DFT results

Crystal	Space group	System	observed	Theory	Remark	Result
(010) WCrB2 surface	Amm2	4.5 Å thick film	-	DFT (LDA)	doubtful	calculated band gap 0.00 eV
AlInScN3	P3m1	neutral Sc-on-Al antisite defect, (0001)-oriented, in-plane biaxial strain of -1.5%, supercell size 24 atoms	-	DFT (PBEsol)	-	mean outward shift of the defect site's first shell of neighbours 0.069 Å; largest shift of a host atom 0.087 Å
(11-20) delafossite CoPtO2 surface	-	8.4 Å thick film	-	MACE-MPA-0 (machine-learned potential)	-	surface energy 0.98 J/m²
Al5Mg	C2/m	-	-	DFT (PBEsol)	-	volume 17.1 Å³ per atom
(100) theta-aluminium oxide surface	-	17.3 Å thick film	Al2O3 (phase not stated): mean surface energy = 0.905 J/m² (face)	PBEsol+D3(BJ)	doubtful: it includes the strain energy of another functional's geometry	surface energy 1.36 J/m²
Pt2Si3	P63/mmc	(0001) surface, 12.1 Å film	-	DFT (PBE)	-	work function 4.34 eV
Cu2AlGaSe4	I-4	Bi substituting for Se, 1 in 16	-	HSEsol	doubtful	net spin moment of the cell 0.500 μB; largest spin moment on one atom 0.086 μB
Au6AsPS6	R3	-	-	DFT (LDA)	-	hole mass (harmonic mean over directions) 0.925 m_e
(001) B20 rhodium germanide surface	P2_13	7.3 Å thick film	-	DFT (PBEsol)	-	work function 4.61 eV
NbHfC2	P4/mmm	Hf-site Zr, 1 of 8 replaced	-	DFT (r2SCAN)	-	density of states within about 0.4 eV of the Fermi level 0.261 states/eV per atom
AlGa3N2As2	P3m1	Al-site Mg, 1 of 4 replaced	-	AM05	doubtful: it includes the strain energy of another functional's geometry	substitution energy 0.74 eV
hexagonal perovskite rubidium nickel chloride	-	neutral native Ni interstitial, cell size N_atoms = 30	-	DFT (PBE)	-	largest shift of a host atom 1.210 Å
Ta5Sc5Ge6	Pm	-	-	MACE-MPA-0 (machine-learned potential)	-	shear modulus (Hill average) 42.33 GPa; Young's modulus (Hill average) 114.5 GPa; Poisson's ratio (Hill average) 0.353
4H-Ag	P63/mmc	(0001) surface, 16.9 Å film	Ag (Fm-3m): mean surface energy = 1.14 J/m² (crystal-vapor)	MACE-MPA-0 (machine-learned potential)	-	surface energy 0.70 J/m²
Al10MoW	P312	neutral Al vacancy defect (site 3 of 5), pure-element reservoirs, 36-atom supercell	-	PET-MAD-S 1.6 (machine-learned potential)	-	formation energy 1.75 eV
(100) SnPdAg2 surface	Pmmn	9.4 Å thick film	-	DFT (r2SCAN)	-	surface energy 0.83 J/m²